Computed values

Task: estimate the r2SCAN meta-GGA result for an O atom (bonded to 2 In and 1 Ga; 3.18 Å from the defect) at interstitial H (charge -1; as a hydroxyl; nearest metals Zn at 2.2 Å, Ga at 2.2 Å, Ga at 2.6 Å, Zn at 2.8 Å and In at 3.1 Å) in amorphous InGaZnO4 (a-InGaZnO4) (remark: not checked against measurements; a learned potential made the glass; metals trap two of the electrons, and in HSE06 such forms are almost never as stable as charge +1; includes a lasting rearrangement of the glass; without the cell's charged background, about 0.2 eV higher per unit of positive charge; with the core hole its sign may differ).
Answer: initial-state chemical shift of the O 1s binding energy from its mean in the defect-free film 0.41 eV and initial-state chemical shift of the O 1s XPS binding energy from the same atom's defect-free value -0.01 eV